| Formula | Space group | Case | Method | Result |
|---|---|---|---|---|
| NbV2Ga | Fm-3m | (110) surface | r2SCAN | work function 4.37 eV |
| BiV2 | I4/mmm, #139 | - | r2SCAN+rVV10 | mean atomic volume 19.2 Å³ per atom |